{"compound": "K₄NaCl₅", "space_group": "R3̄m", "system": "+2.4% (0001) biaxial strain", "method": "GGA-PBE", "volume per atom [Å³/atom]": 31.2}
{"compound": "HfTi2NbSi8", "space_group": "Pm", "method": "GGA-PBEsol", "formation energy [eV atom⁻¹]": -0.62}
{"compound": "Li5PS4Cl2", "space_group": "Amm2", "method": "DFT-LDA", "electron effective mass [m0]": 1.18}
{"compound": "Al₂PAs", "space_group": "P3m1", "system": "+1.2% [11̄00]/[0001] shear strain", "method": "HSE06@PBE", "theoretical minimum direct band gap [eV]": 2.703}